With transition-state theory on HSE06-D3(BJ)//r2SCAN+rVV10, we obtain for H2 adsorbed on hydroxylated monoclinic ZrO2(-111), with 4.5 bridging OH per nm², carrying the product of Ru(acac)2(CO)2 → Ru(acac)(CO)2* + acac* (1.33 nm² cell, gas at 10 Pa) (remark: not checked against measurements; the precursor's own reaction is doubtful) a lg θ_eq for molecular adsorption at 250 °C, with no reactions considered of -7.3. With transition-state theory on HSE06-D3(BJ)//r2SCAN+rVV10, we obtain for the reaction N-H* + HfCl4 → N-HfCl3* + HCl at a full inhibitor layer of octylphosphonic acid (bound by OctPO3H2 + NH2* → PC8H18O3* + NH3; 4.3 per nm²) on a-Si3N4 with an areal density of 4.3 per nm² for NH2 and 4.3 per nm² for NH (1.16 nm² cell, gas at 10 Pa) (remark: not checked against measurements; from a constrained structure, not a true saddle; its edge-sharing tetrahedra may be unusually reactive; one patch of a glass that a learned potential made; the final products' energy is unknown; the slab has a lower form; with estimated vibrations) a log10 of the net turnover frequency in s⁻¹ at 150 °C, neglecting competing reactions of -39.3, a log10 of the net turnover frequency in s⁻¹ at 250 °C, neglecting competing reactions of -32.1 and a log10 of the net turnover frequency in s⁻¹ at 350 °C, neglecting competing reactions of -27.2. Calculations on the reaction O-H* + Hf(NEtMe)4 → O-Hf(NEtMe)3* + HNEtMe (Hf(NEtMe)4 = tetrakis(ethylmethylamido)hafnium) at a full inhibitor layer of (dimethylamino)trimethylsilane (bound by SiMe3(NMe2) + H* → SiC3H9* + C2H7N; 2.5 per nm²) on amorphous HfO2 with 6.7×10¹⁴ OH/cm² (1.19 nm² cell, gas at 10 Pa) with transition-state theory on HSE06-D3(BJ)//r2SCAN+rVV10 (remark: not checked against measurements; a surface atom is drawn up, over an unknown barrier; one patch of a glass that a learned potential made; other bonds change too; with estimated vibrations) yield a log10 k_des (k_des in s⁻¹) for the gaseous product at 250 °C of 11.4. Calculations on the reaction C4H7O2* + H2 → nPrCOOH + H* at a full inhibitor layer of butanoic acid (bound by nPrCOOH + OH* → C4H7O2* + H2O; 4.5 per nm²) on amorphous Al2O3 with 7.2 OH per nm² (1.11 nm² cell) with ωB97M-V//r2SCAN+rVV10 (remark: r2SCAN+rVV10 missed its lab check on layers' densities and losses; one patch of a glass that a learned potential made; the reference surface relaxed to a lower form; the slab has a lower form) yield an energy change of reaction from isolated reactants to adsorbed products of 1.32 eV, a reaction energy to the fully separated products, referenced to the separated reactants of 2.19 eV and a product desorption energy of 0.87 eV.